Calculated properties

GaAl3As4 (R3m, no. 160), neutral vacant Al site (Vac(Al)) (site 2 of 6), 48-atom cell, from the pure elements / r2SCAN+rVV10 / defect formation energy 4.56 eV
stannite copper cadmium germanium selenide, As-on-Se substitution (As(Se)), 1 in 16 / MACE-MPA-0+D3(BJ) (machine-learned potential) / substitution energy 0.96 eV
MgPb2SSe2 (Imm2, no. 44), (100) facet, 4.1 Å film / DFT-LDA / ionization energy 5.12 eV
Y4RuCu3, (110)-oriented film, about 7 Å thick, with Mn for the outermost Cu / GGA-PBEsol / net moment 0.83 μB/atom
FrCdI3 (C2/m, no. 12) / MS1 / hole mass (harmonic mean over directions) 1.090 m_e
Ti2Co3Al3 (P4mm), Pb substituting for Al (12-fold site), 1 in 12 / r2SCAN+SOC / density of states within about 0.4 eV of the Fermi level 0.594 states/eV per atom
NbAuAl (P-6m2, no. 187), (11-20) facet, 6.6 Å film / MS-B86bl / density of states within about 0.2 eV of the Fermi level 0.786 states/eV per atom
Mn5Si (P4/mmm, no. 123) / PBEsol+DMFT / largest lasting moment of a d shell in the paramagnet 1.376 μB / largest instantaneous moment of a d shell 2.348 μB / mass enhancement of the quasiparticles 2.250
BaPt2InSn (P21/m), (010) surface, 9.3 Å film / r2SCAN meta-GGA / work function 3.56 eV
Rh2Co3Ni (C2/m, no. 12) / r2SCAN meta-GGA / density of states within about 0.4 eV of the Fermi level 0.933 states/eV per atom / spin polarisation near the Fermi level -56.11 % / largest spin moment on one atom 2.089 μB
Mg2Sn2P3As (C2, no. 5), Au-on-Mg substitution (Au(Mg)), 1 in 12 / optB88-vdW (remark: doubtful: it includes the strain energy of another functional's geometry) / substitution energy 2.13 eV
RuAgF6 (P-31c, no. 163) / HSE06 hybrid DFT / calculated gap between filled and empty levels 2.735 eV / largest spin moment on one atom 1.895 μB
Sc15Mo3N16F2 (P1, no. 1), far pair / GGA-PBEsol / density of states within about 0.4 eV of the Fermi level 0.307 states/eV per atom / interaction energy of the pair (negative for attraction) 0.143 eV
SnHfSi2O7 (C2), B substituting for Si, 16.7% B / r2SCAN meta-GGA / lattice constant a 6.898 Å / lattice constant b 8.636 Å / lattice constant c 4.596 Å / mean distance from the doped site to its 4 nearest neighbours 1.500 Å / change in volume per atom -3.535 %
iron(II) selenate (Pmn2_1, no. 31) / SevenNet-l3i5 (machine-learned potential) (remark: not the ground state) / lowest optical phonon at the zone centre (negative if imaginary) 74.66 cm⁻¹
Mg5CdSe6 (C2/m, no. 12) / GGA-PBEsol / calculated band gap 1.16 eV
Hf2Co3Ge, (10-10)-oriented film, about 9 Å thick (on the ordered crystal's own axes), with Mn for the outermost Co / HSE06 hybrid DFT / density of states within about 0.2 eV of the Fermi level 0.300 states/eV per atom / spin polarisation near the Fermi level 3.71 % / largest spin moment on one atom 4.178 μB
Cd2STe (R3m, no. 160) / Stillinger-Weber (force field) / volume 29.1 Å³/atom
LaYAg2O2 (Imma, no. 74) / r2SCAN meta-GGA / density 6.632 g/cm³ / mean distance to the nearest neighbour 2.469 Å / lattice constant a 5.556 Å / lattice constant b 5.606 Å / lattice constant c 15.29 Å / mean distance from La to its 4 nearest neighbours 2.363 Å
Hf2InN (R-3m, no. 166), P-on-N substitution (P(N)), 1 in 7 / MACE-MPA-0 (machine-learned potential) / substitution energy 2.06 eV
Hf3Zr2S6Te4 (Cm), sheet, 1 layer / rVV10 / mean distance to the nearest neighbour 2.650 Å / height between the outermost atoms 4.002 Å / lattice constant a 3.768 Å / lattice constant b 33.10 Å
U2Fe2Sn (P4/mbm, no. 127), (100) facet, 3.6 Å film / DFT-LDA / density of states within about 0.2 eV of the Fermi level 2.457 states/eV per atom / spin polarisation near the Fermi level 57.71 % / largest spin moment on one atom 1.378 μB
β-CuCNS (P6_3mc, no. 186), Fe-on-Cu substitution (Fe(Cu)), 1 in 8 / r2SCAN meta-GGA / net spin moment of the cell 2.999 μB / largest spin moment on one atom 2.687 μB
Al5AsTe2Se2 (Immm) / r2SCAN meta-GGA / volume 21.9 Å³/atom